Hf2TiRuO8 [C2/m] by r²SCAN => ⟨d_NN⟩ (Ru site, 6-fold coordination) 2.016 Å
ScBi3Ru2O9 [C2/m] by GGA-PBEsol => ⟨d_NN⟩ (Ru site, 6-fold coordination) 1.996 Å
Ba4Ru2SO7 [C2/m, #12] by r²SCAN => ⟨d_NN⟩ (Ru site, 6-fold coordination) 2.070 Å